| Formula | Symmetry | Method | Heat of formation [eV atom⁻¹] |
|---|---|---|---|
| molybdenum triboride (MoB$_{3}$) | R$\bar{3}$m | GGA-PBEsol | -0.3 |
| potassium metagallate (KGaO$_{2}$) | Pna2$_{1}$ | r²SCAN | -2.0 |
| Ca$_{2}$Zn$_{3}$Se$_{5}$ | R3m | MACE-MPA-0 (machine-learned potential) | -1.1 |
| Sc$_{2}$NiGa | P4/mmm | LDA | -0.6 |